{"compound": "lead hafnium niobium oxide (Pb2HfNbO6)", "space_group": "Fm-3m, no. 225", "method": "SevenNet-l3i5 (machine-learned potential)", "lowest optical phonon at the zone centre (negative if imaginary) [cm⁻¹]": -83.93}
{"compound": "Sr3IrC3P2N", "space_group": "Pm", "method": "GGA-PBEsol", "lowest optical phonon at the zone centre (negative if imaginary) [cm⁻¹]": 47.77}
{"compound": "TiAg6Al5", "space_group": "Cmmm", "method": "PET-OMat-S (machine-learned potential)", "lowest optical phonon at the zone centre (negative if imaginary) [cm⁻¹]": 47.98}
{"compound": "hcp Cu", "space_group": "P6_3/mmc, no. 194", "system": "+4.5% equibiaxial strain in (0001)", "method": "ADP (force field)", "lowest optical phonon at the zone centre (negative if imaginary) [cm⁻¹]": 127.2}
{"compound": "CrFe5Cu2 intermetallic", "space_group": "I4/mmm, no. 139", "method": "GGA-PBEsol", "remark": "doubtful", "lowest optical phonon at the zone centre (negative if imaginary) [cm⁻¹]": 155.2}
{"compound": "Cd5MnPt6", "space_group": "Immm", "method": "GGA-PBEsol", "lowest optical phonon at the zone centre (negative if imaginary) [cm⁻¹]": 70.37}
{"compound": "scandium palladium antimonide (ScPd6Sb)", "space_group": "P4/mmm, no. 123", "method": "SevenNet-l3i5 (machine-learned potential)", "lowest optical phonon at the zone centre (negative if imaginary) [cm⁻¹]": 46.24}
{"compound": "ZrNi2Ge3", "space_group": "I4/mmm", "method": "PET-OMat-S (machine-learned potential)", "lowest optical phonon at the zone centre (negative if imaginary) [cm⁻¹]": 58.24}